[r2SCAN] BaAg₂Sn₂ (I4/mmm, no. 139): g(EF) = 0.50 per eV per atom
[r2SCAN] AgCu₂SiSe₄ (I4̄2m, no. 121): silver 4d occupation number per atom = 9.8, occupied Ag 4d band centre relative to EF = -3.65 eV, copper 3d occupation number per atom = 9.7, occupied Cu 3d band centre relative to EF = -2.00 eV, silicon 3p occupation number per atom = 2.3, selenium 4p occupation number per atom = 4.7
[r2SCAN with spin–orbit coupling] NaVTeO6 (P-31c): spin-orbit-induced spin splitting in the valence band = 0.00 meV, linear-in-k valence-band spin-splitting parameter = 0.00 eV Å, magnitude of the conduction-band spin splitting = 0.00 meV, spin-splitting coefficient αCB = 0.00 eV Å
[r2SCAN shifted to the HSE06 gap] Mg₅MnS₆ (C2/m, no. 12): long-wavelength refractive index = 2.27, electronic contribution to the dielectric constant = 5.17, refractive index n (λ = 589 nm) = 2.35, birefringence in the long-wavelength limit = 0.003, birefringence (λ = 589 nm) = 0.005, Abbe's number = 23
[r2SCAN+rVV10] In₃AsSe₃ (Cm, no. 8): splitting of the top two valence bands = 0.66 eV
[r2SCAN+rVV10 shifted to the HSE06 gap] Tl2TeSe4 (C2/m): n (λ = 589 nm, E nearly ⊥ bc) = 3.46, refractive index at 589 nm for light polarized along b = 4.21, refractive index n for 589 nm light polarised at 5° to the c axis = 4.63
[HSE06] CsNaTiF₆ (Pbcm, no. 57): theoretical electronic band gap = 7.06 eV
[r2SCAN+rVV10] RaICl (Pnma, no. 62): mean Bader effective charge QB of Ra = 1.60 e, mean Bader effective charge QB of I = -0.76 e, mean Bader effective charge QB of Cl = -0.84 e
[r2SCAN+rVV10] ordered Hf₀.₅Ti₀.₅Se₂ (C2/m, no. 12): E_hull = 16 meV atom⁻¹, cohesive energy = 5.14 eV/atom, density ρ = 6.33 g cm⁻³, spin-orbit-corrected formation energy per atom = -1.408 eV/atom
[r2SCAN] LaPt₂Sb₂ (P2₁/m, no. 11): mean Bader effective charge QB of La = 1.65 e, mean Bader effective charge QB of Pt = -1.11 e, mean Bader effective charge QB of Sb = 0.29 e
[r2SCAN] HfPd2Zn (P4/mmm): unscreened Drude ħω_p = 5.06 eV, lowest unscreened intraband plasma energy over electric-field directions = 4.39 eV, lowest volume plasmon energy Ep = 11.96 eV, Q_LSP (−ε′/ε″) at 633 nm = 0.01, solar absorptance at zero transmittance = 43 %, visible light transmission (VLT) through a 10 nm film = 36 %
[r2SCAN] Yb₅O₄(SeO₃)₂Cl₃ (C2/m, no. 12): Yb spin moment magnitude (with SOC) = 0.84 Bohr magnetons